DFT results

When a Cl atom (bonded to Hf, and to 2 La of the surface) of intact adsorbed HfCl4 on La<sub>2</sub>O<sub>3</sub>(0001) (hexagonal, hydroxylated, 10.0 OH/nm²) (coverage 0.83 per nm²) is calculated with r2SCAN+rVV10 (remark: one of several forms of this termination; the surface is metastable, as it has a lower form; a bond of the surface opens), the Cl-Hf bond distance is 2.56 Å, the distance from Cl to the nearest surface La atom is 3.22 Å, the distance from Cl to the farthest surface La atom bonded to it is 3.47 Å and the height above the topmost non-hydrogen atom of the adsorbate-free surface is 0.8 Å.